C at the Σ3 (111)[1-10] symmetric tilt grain boundary (coherent twin) in fcc Ir (1.3 solute atoms per nm²) was studied in RPBE (remark: the same calculation in r2SCAN missed its lab check; the solute's site lies off the boundary plane), where its strongest-binding-site segregation energy, relative to the most stable site in bulk Ir (negative if bound) equals 0.01 eV.

Within GGA-PBEsol, H diffusion along the coincidence interface of Ir(111) with TiN(001) (16:11 supercell match, relative rotation 4.3°, with the strain (3.6% and 0.3%) applied to TiN) (remark: the same calculation in r2SCAN missed its lab check; an idealized interface) is found to have an energy change on segregation from the lowest-energy site in bulk Ir (negative if energetically favourable) of -0.79 eV.